{"formula": "monoclinic AcCl6Cs2Rb", "sg": "C2/m", "xc": "r2SCAN+rVV10", "E(VB) − E(VB−1) [eV]": 0.00}
{"formula": "monoclinic SiCH2Cl3", "sg": "P21/c", "xc": "r2SCAN+rVV10", "E(VB) − E(VB−1) [eV]": 0.00}